Simulation summary

| crystal | space group | system | theory | remark | γ_surf [J/m²] |
|---|---|---|---|---|---|
| tetragonal RhCaP(1 1 0) | I41md, no. 109 | 10.2 Å film | LDA | doubtful: it includes the strain energy of another functional's geometry | 1.4 |
| monoclinic GaInAsSb(0 1 0) | Cm, no. 8 | 4.3 Å film | r²SCAN | - | 0.4 |